Compound  Space group  System  Functional  Surface formation energy [J/m^2]
CaPd2Sn  Pna21  (100) face, 7.5 Å slab  MACE-MPA-0 (machine-learned potential)  0.83